PET-OMat-S (machine-learned potential) gives NiTi(010) [#62] (8.1 Å film) a surface energy of 2.10 J/m².
WC predicts that the point defect Cd_Pd (site 4 of 4) in Pt2Pd9Cu [#123] (11.1% Cd) has a density of states within about 0.4 eV of the Fermi level of 1.277 states/eV per atom.
LDA predicts that LiZrRhSn [F-43m] has a mean electronic relative permittivity of 18.26, a long-wavelength refractive index (mean over directions) of 4.273 and a birefringence (extraordinary less ordinary index) of 0.000.
BEEF-vdW gives the point defect Pb_Ga (site 5 of 7) in Ga7As3Sb4 [#8] (1 in 21) a calculated gap between filled and empty levels of 0.000 eV.
SOGGA11 gives the point defect Ir_Ti (next to 9 Pd and 5 Ti) in Ti3Pd5 [#123] (1 in 12) a density of states within about 0.4 eV of the Fermi level of 0.706 states/eV per atom.
HSE06 predicts that silver antimony sulfide (AgSbS2) [#62] has a calculated widest gap near the Fermi level of 1.955 eV and a calculated gap between filled and empty levels of 1.955 eV. In experiments on AgSbS2 (phase not stated), the band gap is 1.72 eV.
HSE06 gives Ti2Co3NiGe4 [#21] a formation energy of -0.15 eV per atom.
r2SCAN predicts that ordered CdSn0.5Ge0.5P2(100) [#82] (14.5 Å film) has a surface energy of 0.80 J/m².
r2SCAN gives hexagonal ditantalum nitride(10-11) [#162] (10.0 Å film) a surface energy of 3.06 J/m².
rev-vdW-DF2 gives YScRhNi [F-43m] a density of states within about 0.4 eV of the Fermi level of 0.629 states/eV per atom.
r2SCAN predicts that the neutral point defect V_Al (5-fold site) in SrMgAgAl2 [#44] (25-atom cell) has a mean outward shift of the defect site's first shell of neighbours of -0.033 Å and a largest shift of a host atom of 0.316 Å.
rigid-ion Morse (force field) gives CaSn2Ge2O9 [C2] (remark: doubtful: it relaxed to a cell whose proportions differ from the given one's by over 8%) a volume of 14.7 Å³ per atom.
PBEsol predicts that CoC [Fm-3m] has a density of states within about 0.4 eV of the Fermi level of 0.827 states/eV per atom, a shear modulus (Hill average) of 76.80 GPa, a Young's modulus (Hill average) of 214.3 GPa, an elastic constant C11 of 621.4 GPa, an elastic constant C12 of 202.3 GPa and an elastic constant C44 of 33.10 GPa.
MS-PBEl predicts that ordered BaIn0.5Ga3.5 [#115] has a density of states within about 0.4 eV of the Fermi level of 0.289 states/eV per atom.
r2SCAN gives the (100) surface of CaFePN [P4/nmm] (5.4 Å film) a net magnetic moment of 0.33 μB per atom.
PBEsol gives Ca2HfZr3Ir4 [C222] a volume of 21.8 Å³ per atom.
HSE12s gives the point defect Bi_Si in WTi2C2Si [#194] (1 in 8) a density of states within about 0.4 eV of the Fermi level of 0.368 states/eV per atom.
PBEsol predicts that TiNbAu8 [#83] has a volume of 16.7 Å³ per atom.
BEEF-vdW gives the point defect W_Cu in chalcopyrite CuBSe2 (1 in 8) a net spin moment of the cell of 0.999 μB and a largest spin moment on one atom of 0.493 μB.
PBEsol predicts that TiTa5 [#11] has a volume of 17.4 Å³ per atom.
rVV10 gives MoReSe4 [#59] a formation energy of -0.32 eV per atom.
r2SCAN+D3(BJ) gives an atomically thin sheet of palladium tetrafluoride (PdF4) [#64] (2 layers) a density of states within about 0.2 eV of the Fermi level of 0.447 states/eV per atom.
PBEsol+D3(BJ) predicts that CaAgAuGeS2Se2 [#5] has a hole mass (harmonic mean over directions) of 0.539 m_e.
r2SCAN gives the neutral point defect V_S (site 1 of 2) in a sheet of ZrS2Br2 (30-atom cell) (remark: doubtful) an ionization potential of 6.55 eV.
MACE-MPA-0 (machine-learned potential) predicts that TiSi2O6 [Cc] has a volume of 15.5 Å³ per atom.
HSE06 gives BiAlTe3 [P21/m] a shortest distance between two atoms of 2.542 Å.
optB86b-vdW predicts that lithium hexafluoroplatinate(IV) (Li2PtF6) [#136] has a calculated band gap of 2.54 eV.
PBEsol gives Zr2Pt2Ga(100) [#15] (4.4 Å film) a work function of 3.79 eV.
PBEsol gives a neutral Bi vacancy in BiP [P2/m] (32-atom cell) a density of states within about 0.4 eV of the Fermi level of 0.360 states/eV per atom.
MS-PBEl gives K2PtTeSe [#12] a volume of 31.4 Å³ per atom.
PBEsol predicts that a neutral Ag vacancy (site 1 of 4) in Ag3Cu [P4/mmm] (32-atom cell, Cu-rich) has a formation energy of 1.32 eV.
LDA predicts that LaIrSbO6 [#149] has a density of states within about 0.4 eV of the Fermi level of 0.525 states/eV per atom, a spin polarisation near the Fermi level of -31.57 % and a largest spin moment on one atom of 0.635 μB.